Simulation summary

When a neutral Sc vacancy defect in ScCu3Se3 (R-3) (28-atom cell, from the pure elements) is calculated with DFT (PBEsol), the defect formation enthalpy ΔHf is 4.04 eV.